Computed values

When the (110) surface of PaPt in Pm-3m is calculated with PBE, the surface energy is 1.1 J/m2.

When PbAu2U in P63/mmc, No. 194 is calculated with r2SCAN, the largest atomic moment is 2.61 μB, the magnetisation is 0.00 T, the size of the spin polarisation at Fermi level is 0.0 % and the lead of parallel spins over the best other order is -33 meV per magnetic atom.

When PbNiMnO6 in P312 is calculated with r2SCAN+U, the largest atomic moment is 2.52 μB, the magnetisation is 0.00 T and the lead of parallel spins over the best other order is -11.6 meV per magnetic atom.

We ran r2SCAN on PtNbGe in Pnma, No. 62 and found that its volume is 16 Å³/atom.

When AlYBa2Po5 in Cmc21, No. 36 is calculated with r2SCAN, the volume is 39 Å³/atom.

When HfO2: the (−111) surface of monoclinic HfO2 with 2 F and 1 H added, structure a30c7d is calculated with PBEsol, the energy from the start is -2.05 eV.

We ran diode avalanche simulation with ionisation coefficients from HSE06-matched PBE bands and PBE phonons on 1.4 µm of Al2GaInP4, doped to 3e16 cm⁻³ and found that its breakdown voltage is 67.0 V.

When K4ZnP2 in R-3m is calculated with HSE06, the theoretical band gap is 1.6 eV.